First-principles data

When V4Mn2Ba3O14F2 in No. 12 (evaluated at temperature T = 600 K) is calculated with r2SCAN+U, the median free path of the heat carriers is 5.7 nm, the median group speed of heat-conducting phonon modes is 2.3 km/s and the median heat-carrier lifetime is 2.2 ps. When B19 IrMo in No. 51 (evaluated at temperature T = 300 K) is calculated with r2SCAN meta-GGA, the median free path of the heat carriers is 36 nm, the median group speed of heat-conducting phonon modes is 1.9 km/s and the median heat-carrier lifetime is 20 ps. When 1:2 ordered perovskite barium cobalt tantalate (evaluated at temperature T = 300 K) is calculated with r2SCAN+U, the median free path of the heat carriers is 21 nm, the median group speed of heat-conducting phonon modes is 2.7 km/s and the median heat-carrier lifetime is 8.3 ps. When MgCaSrSi2O7 in No. 4 (evaluated at temperature T = 300 K) is calculated with r2SCAN meta-GGA, the median free path of the heat carriers is 2.0 nm, the median group speed of heat-conducting phonon modes is 2.7 km/s and the median heat-carrier lifetime is 0.86 ps. When Sm4N2S3 in No. 12 (evaluated at temperature T = 300 K) is calculated with r2SCAN meta-GGA, the median free path of the heat carriers is 49 nm, the median group speed of heat-conducting phonon modes is 2.4 km/s and the median heat-carrier lifetime is 20 ps. When Be2SeS in No. 122 (evaluated at temperature T = 600 K) is calculated with r2SCAN meta-GGA, the median free path of the heat carriers is 100 nm, the median group speed of heat-conducting phonon modes is 3.7 km/s and the median heat-carrier lifetime is 29 ps. When Y2WO6 in P212121 (at 300 K) is calculated with r2SCAN meta-GGA, the median free path of the heat carriers is 48 nm, the median group speed of heat-conducting phonon modes is 2.8 km/s and the median heat-carrier lifetime is 15 ps. We ran r2SCAN+rVV10 on the lanthanum silver selenide LaAgSe2 in No. 14 (evaluated at temperature T = 300 K) and found that its median free path of the heat carriers is 18 nm, its median group speed of heat-conducting phonon modes is 1.7 km/s and its median heat-carrier lifetime is 9.8 ps.